Simulation summary

| Crystal | Space group | Theory | Remark | min. optical phonon freq. at Γ (imag. as negative) [cm^-1] |
|---|---|---|---|---|
| trigonal BaMg$_2$P$_2$O$_8$ | P$\bar{3}$, No. 147 | SevenNet-0 (machine-learned potential) | - | 73.28 |
| monoclinic Ca$_5$MnP$_4$ | Cm, No. 8 | MACE-MPA-0 (machine-learned potential) | not the ground state | 83.81 |
| RhAsTe | P21/c | PBEsol | - | 85.46 |
| InAl2As3 | Pmn21 | PET-OMat-S (machine-learned potential) | - | 46.33 |